Simulation summary

compound  space group  system  functional  remark  result
GaN(10-10) surface passivated with one fluorine atom on every top-layer gallium and one hydrogen atom on every top-layer nitrogen  -  etch step *GaF + *NH + HF(g) + HF(g) → *GaF-F + *NH-H + HF(g) (HF splitting its H-F bond over GaF and NH, with a second HF as the proton's relay), A_cell = 0.99 nm²  HSE06-D3(BJ)//r2SCAN+rVV10  not checked against measurements; a better way to the gas may need less  desorption energy E_des of the volatile product 0.43 eV
amorphous SiO2 film on amorphous InGaZnO4  -  O vacancy with 2 N in place of 2 O beside it (charge 0; 1.0 Å into the amorphous InGaZnO4 from the interface; nearest its centre are In at 2.1 Å, In at 2.5 Å and N at 2.5 Å) in a stack  PBEsol on HSE06 geometries  atoms' shifts narrowly missed their lab check; one small model of the interface; includes a wider rearrangement of the stack  initial-state In 3d binding energy shift due to the defect, for a single atom 2.1 Å from the defect centre 0.39 eV; initial-state In 3d binding energy shift due to the defect, for a single atom 2.5 Å from the defect centre 0.24 eV; initial-state Zn 2p binding energy shift due to the defect, for a single atom 2.6 Å from the defect centre -0.03 eV; initial-state O 1s binding energy shift due to the defect, for a single atom 2.9 Å from the defect centre -0.43 eV; initial-state O 1s binding energy shift due to the defect, for a single atom 3.1 Å from the defect centre -0.39 eV; initial-state Si 2p binding energy shift due to the defect, for a single atom 3.3 Å from the defect centre -0.57 eV
a-InZnO (In:Zn = 1:2)  -  Zn atom (bonded to 4 O; 3.62 Å from the defect) at an O vacancy holding two H (charge +2; as one H on metal and a hydroxyl; the missing O was bonded to 1 In and 3 Zn; nearest metals Zn at 1.9 Å, Zn at 2.0 Å, In at 2.2 Å, Zn at 2.2 Å and Zn at 2.8 Å)  DFT-r2SCAN  such values missed their lab check; a learned potential made the glass  ⁶⁷Zn quadrupole coupling C_Q (eQV_zz/h) -9.6 MHz; η (EFG) 0.37
a-GaZnO (Ga:Zn = 5:1)  -  Ga atom (with a share of the trapped electrons; neighbours O at 1.86, 1.93 and 1.93 Å; nearest metal Ga at 2.46 Å; 1.7 Å from the defect) at an O vacancy with one H 2.1 Å away (charge -1; as H on metal; the missing O was bonded to 3 Ga; the metals nearest to the vacant site are Ga at 1.5 Å, Ga at 1.7 Å, Ga at 2.5 Å, Ga at 3.5 Å and Zn at 3.5 Å)  HSE06 on r2SCAN geometries  such values missed their lab check; a learned potential made the glass; metals trap two of the electrons  ⁷¹Ga QCC (C_Q) -26.8 MHz; η (EFG) 0.39
6-fold site of α-AlF3(01-12)  -  reaction Al(CH3)* + F* + Al(CH3)3(g) → Al(CH3)2* + AlF(CH3)2(g) at a top Al atom (originally bonded to 6 F), 1.92 nm² slab cell  RPBE//r2SCAN+rVV10  not checked against measurements  ligand-uptake reaction energy 0.79 eV
Al(N(CH3)2)3 adsorbed on Al/Ni-terminated NiAl(110) precovered with 3.0 (Cp) per nm²  -  slab cell with a surface area of 1.64 nm²  optB88-vdW//rev-vdW-DF2  the same calculation in rev-vdW-DF2 missed its lab check on clean surfaces; it binds differently on the clean surface  adsorption energy relative to that on the clean surface (positive = destabilized) 1.62 eV
reaction Ni(dmap)2* → Ni(CH3N(CH3)CH2C(CH3)O)(dmap)* + H* on Ni(111)  -  dmap: 1-dimethylamino-2-propoxide  r2SCAN+rVV10//rev-vdW-DF2  the same calculation in rev-vdW-DF2 missed its lab check  activation barrier relative to the adsorbed reactant 1.04 eV; TS energy vs. gas-phase reactant -1.94 eV
aqueous Si–Si bond cleavage in SiH(OH)2-SiH3 (a cluster model of silicon) by H2O with the assistance of H3PO4  -  1 M etchant, +3 explicit H2O, direct reaction, no adduct formed  ωB97M-V/C-PCM//B3LYP-D4  this method missed its lab check; the change with temperature is unreliable  log10(k_Eyring/s⁻¹) per bond at 80 °C with 1 mol/L etchant -4.0; log10(k_Eyring/s⁻¹) per bond at 160 °C with 1 mol/L etchant -2.8
amorphous indium gallium zinc oxide with an atomic ratio of In:Ga:Zn = 1:3:6  -  Ga atom (bonded to 4 O; 3.43 Å from the defect) at an O vacancy (charge 0; the missing O was bonded to 1 Ga and 3 Zn; nearest metals Zn at 1.5 Å, Ga at 2.2 Å, Zn at 2.4 Å, Zn at 2.6 Å and Ga at 3.1 Å)  LAK on r2SCAN geometries  such values missed their lab check; a learned potential made the glass; it may ionize in a larger cell  ⁷¹Ga QCC (C_Q) -14.0 MHz
hydroxylated monoclinic HfO2(-111), with 2.3 terminal OH and 2.3 bridging OH per nm²  -  band of the bend of OH bonded to two Hf (the 3rd highest in wavenumber of 4 such; one mode per cell) at the reacting site after the step O-H* + SiCl4 → O-SiCl3* + HCl, 1.3 nm² cell  DFT-PBEsol  not checked against measurements; the product may have lower forms; less sure, as it couples to atoms that were held  IR band intensity per simulation cell (electric field along the surface normal) 19 km/mol
BH3/Ir(111) with 1.9 acac nm⁻² preadsorbed  -  1.61 nm² cell, acac: acetylacetonate  optB88-vdW//rev-vdW-DF2  the same calculation in rev-vdW-DF2 missed its lab check on clean surfaces; the clean surface's cell may differ in width  adsorption energy relative to that on the clean surface (positive = destabilized) 0.10 eV
a-SiO2 at a surface coverage of 4.1 OH/nm²  -  reaction O-H* + O-PO(OMe)2* → (O)2PO(OMe)* + MeOH (later ligand exchange; following O-H* + PO(OMe)3 → O-PO(OMe)2* + MeOH; the grafted P is bonded to one O of the surface), A_cell = 1.45 nm²  HSE06-D3(BJ)//r2SCAN+rVV10  one patch of a glass that a learned potential made  vacuum-aligned lowest empty level of the slab after reaction and purge of any gaseous product -1.44 eV
4H-silicon carbide  P6_3mc  Cl-F pair (Cl_C–F_i), 4H polytype, charge +1, spin 1/2, on the hexagonal site of C, about C1 symmetry, nucleus: Cl with 4 Si at 2.06 to 2.55 Å and 1 F at 2.18 Å, part of the defect, 2.55 Å from the atom with the most spin  DD-PBE0 on HSE06 geometries  -  ³⁵Cl quadrupole coupling constant -16.9 MHz; spin density integrated over the atom's Voronoi cell 0.023 electrons
Pd2Si (palladium silicide)  P-62m  interstitial Be (Be_i)  DFT-r2SCAN  not checked against measurements  E_sol(Be) vs. bulk Be -0.12 eV
WSi2 (tungsten disilicide)  I4/mmm  He trapped at a vacancy of W, He coordinated by 10 Si and 4 W  PBEsol on rescaled r2SCAN geometries  not checked against measurements  binding energy Eb between the vacancy and the He interstitial (zero-point vibrations omitted, positive if binding is favourable) 4.20 eV; He–vacancy binding energy (relative to interstitial He, positive for attraction, with r2SCAN ZPE correction) 4.24 eV
β-Si3N4(0001) with 6.0 NH2 and 6.0 NH per nm²  -  band of the wag of NH2 bonded to Hf and Si (the 2nd highest in wavenumber of 3 such; one mode per cell) at the reacting site before the step N-HfCl3* + N2H4 → N-HfCl2(NHNH2)* + HCl (earlier: HfCl4 binds at N-H and loses Cl as HCl), 1.5 nm² cell  rev-vdW-DF2  such values missed their lab check in r2SCAN+rVV10  harmonic frequency 895 cm⁻¹